{"compound": "InAlN2", "space_group": "P3m1, trigonal", "system": "constrained to the GaAlN2 lattice", "method": "HSE06@PBE", "calculated band gap [eV]": 2.78, "experimental value": "Al0.5In0.5N (alloy, wurtzite, P63mc): optical gap 2.56 eV (film, sputtered on sapphire, degenerate n-type 10^20-10^21 cm-3, Burstein-Moss shifted)"}
{"compound": "cubic cesium lead fluoride", "method": "HSE06@PBE", "calculated band gap [eV]": 3.66}